monoclinic Sb2 Se3 Te1 Tl2 in Cm, No. 8 was studied in DFT (r2SCAN), where its formation energy equals -0.35 eV per atom.

hexagonal rhodium indium tin boride (Rh<sub>6</sub>In<sub>2</sub>Sn<sub>3</sub>B<sub>2</sub>) in P-62m, No. 189 was studied in DFT (r2SCAN), where its formation energy equals -0.47 eV per atom.

Within r2SCAN+rVV10, monoclinic tungsten sulfide (WS<sub>4</sub>) in Cm, No. 8 is found to have a formation energy of -0.50 eV per atom.

monoclinic Cr1 P1 Si1 in C2/m, No. 12 was studied in DFT (r2SCAN), where its formation energy equals -0.19 eV per atom.

Within DFT (r2SCAN), Be2 Dy1 Pt3 in P6/mmm, #191 is found to have a formation energy of -1.06 eV per atom.

trigonal thallium magnesium selenide (Tl<sub>2</sub>MgSe<sub>2</sub>) in P-3m1, No. 164 was studied in DFT (r2SCAN), where its formation energy equals -0.83 eV per atom.

Within r2SCAN+rVV10, cubic titanium technetium ruthenium antimonide (TiTcRuSb) in F-43m, No. 216 is found to have a formation energy of -0.56 eV per atom.

Within r2SCAN+rVV10, monoclinic H1 In1 Se4 Si1 in P2, No. 3 is found to have a formation energy of -0.35 eV per atom.

Within DFT (r2SCAN), tetragonal As2 Be4 K1 Si1 in P4/mmm, No. 123 is found to have a formation energy of -0.21 eV per atom.

Within DFT (r2SCAN), orthorhombic S2 Se1 Sn3 in Cmc2<sub>1</sub>, No. 36 is found to have a formation energy of -0.47 eV per atom.

β-manganese(II) sulfide in F-43m, No. 216 was studied in r2SCAN+rVV10, where its formation energy equals -1.10 eV per atom. Experimentally, MnS (F-43m) has a formation enthalpy of -47.6 kcal/mol (β, sphalerite, 298 K).

Within hybrid DFT (HSE06), cubic lanthanum carbide (La<sub>4</sub>C<sub>3</sub>) in I-43d, No. 220 is found to have a formation energy of 0.00 eV per atom.